{"formula": "amorphous HfAl2O5", "case": "reaction Hf-O + NH3 → Hf-NH2 + H-O of one molecule with one Hf-O bond, at one 1.95 Å bond picked for a low transition state, with the attacked Hf bonded to 6 O, and the leaving O to 1 Al and 1 Hf at an angle of 161° to the bond", "xc": "r²SCAN+rVV10", "remark": "barely checked against measurements; a learned potential made the glass; other bonds change too; probably about 0.2 eV too low, to judge by coupled cluster on molecules; the search is unsure in glasses with a metal; next to no barrier is left with zero-point energy; the attacked bond doesn't fully break", "ΔE‡ relative to the molecule's lowest minimum beside the bond [eV]": 0.03}
{"formula": "Si(001)-(2×1) with all other surface sites capped by H", "case": "reaction Si(SiH3)4(g) → Si(SiH3)3* + SiH3* (dissociative adsorption) at neighbouring atoms of two dimers in one row (bare Si and bare Si), 2.36 nm² cell", "xc": "r²SCAN+rVV10", "remark": "this method missed its lab check on barriers; a lower path may exist", "activation energy from the adsorbed state [eV]": 0.52, "saddle-point energy relative to the separated reactants [eV]": -0.09, "reverse activation barrier E_a(rev) [eV]": 2.73, "overall kinetic barrier (largest cumulative energy climb between any state and a later one) [eV]": 0.52}